{"formula": "Na2MnGeS4", "sg": "I-4", "xc": "HSE06", "cell volume per atom [A^3/atom]": 24}
{"formula": "RbC", "sg": "P-62m", "xc": "PBEsol", "cell volume per atom [A^3/atom]": 27}
{"formula": "BaCuZnIn", "sg": "R3m", "xc": "r2SCAN+SOC", "cell volume per atom [A^3/atom]": 26}
{"formula": "4H-SnS2", "sg": "P63mc", "xc": "PBEsol+D3", "cell volume per atom [A^3/atom]": 22}
{"formula": "Zn4S2SeTe", "sg": "P4mm", "xc": "PET-MAD-S 1.6 (machine-learned potential)", "cell volume per atom [A^3/atom]": 20}
{"formula": "NbMo3CN", "sg": "Imm2", "xc": "r2SCAN", "cell volume per atom [A^3/atom]": 12}
{"formula": "Ba2Ca2P2O", "sg": "I4/mmm", "xc": "PBEsol", "cell volume per atom [A^3/atom]": 25}
{"formula": "HgRh2NiC", "sg": "P4/mmm", "xc": "PBEsol", "cell volume per atom [A^3/atom]": 13}
{"formula": "GeAs2Te4", "sg": "R-3m", "case": "-1.2% biaxial strain in the (0001) plane", "xc": "LDA", "cell volume per atom [A^3/atom]": 26}
{"formula": "Ba2Ta2O7", "sg": "Imma", "xc": "r2SCAN", "cell volume per atom [A^3/atom]": 15}
{"formula": "Ag5Au", "sg": "Pmmm", "xc": "BEEF-vdW", "cell volume per atom [A^3/atom]": 19}
{"formula": "SnPb5S6", "sg": "P-31m", "xc": "r2SCAN", "cell volume per atom [A^3/atom]": 27}